Calculated properties

[optB88-vdW//rev-vdW-DF2] reaction Ru(tmm)(CO)* → Ru(tmm)* + CO* on Ru(10-15), tmm: trimethylenemethane (remark: the same calculation in rev-vdW-DF2 missed its lab check): transition-state energy relative to the adsorbed reactant = 0.26 eV